compound  symmetry  theory  formation energy per atom [eV per atom]
tetragonal GaNi₅P  P4/mmm, #123  r²SCAN+rVV10  -0.5
hexagonal Al₄Ag₅  P6₃/mcm, #193  DFT-r2SCAN  0.0
trigonal Zn₇PbO₈  P3m1, #156  MACE-MPA-0+D3(BJ) (machine-learned potential)  -1.5
C22H12S4  P-1  PET-OMat-S+D3(BJ) (machine-learned potential)  0.0